Computed values

compound	symmetry	theory	result
Mg₁₁As₄Se₅	I-4m2	r2SCAN meta-GGA	formation energy with respect to competing phases 33 meV/atom
Ni₅Pt₆	P1	r2SCAN meta-GGA	ΔHf -0.08 eV per atom
Cd₂ZnS₃	Cmc2₁	r2SCAN+rVV10	net magnetization 0.00 μ_B/atom
InTe	R3m	r2SCAN+rVV10	shear modulus μ 13 GPa; modulus of elasticity in tension 34 GPa